{"compound": "Li2PbGeS3Se", "space_group": "No. 35", "system": "ordering with Cm symmetry, 44% of pairs unlike", "method": "optB86b-vdW", "remark": "doubtful: it includes the strain energy of another functional's geometry", "energy relative to the Cm ordering with 50% unlike pairs [meV/atom]": 4.382}